DFT results

Q: What does PBE+D3(BJ) give for AuBiCl4 (space group C2/m)?
A: The average Au-site bond length (6 nearest neighbors) is 2.843 Å.

Q: What does r2SCAN meta-GGA give for NaAuO2 (space group C2/m)?
A: The average Au-site bond length (6 nearest neighbors) is 2.354 Å.

Task: estimate the DFT (PBE) result for Au2CuTeS3I (space group Cm).
Answer: average Au-site bond length (6 nearest neighbors) 3.013 Å

Task: estimate the DFT (PBE) result for SnAuIn3 (space group Cm).
Answer: average Au-site bond length (6 nearest neighbors) 2.843 Å

Q: What does DFT (PBEsol) give for AuCoTe4 (space group P21/c)?
A: The average Au-site bond length (6 nearest neighbors) is 2.835 Å.